Calculations on O on N's site in GaAl3N4 (I-42m) with r²SCAN, between its own band edges yield a defect's donor level by r2SCAN alone, below the conduction-band bottom of 0.08 eV, a defect's acceptor level by r2SCAN alone, above the valence-band top of 3.97 eV and a defect's deepest level by r2SCAN alone, from the nearer band edge of 0.08 eV.